Task: estimate the DFT-r2SCAN result for Mg2RhAu in P4/mmm (remark: doubtful: the cell and its end members may not have kept one structure).
Answer: enthalpy of mixing ΔH_mix from the Pm-3m end members MgRh and MgAu -44.87 meV atom⁻¹